DFT results

- Ta5W (Cmmm): GGA-PBEsol average volume per atom 17 Å³ per atom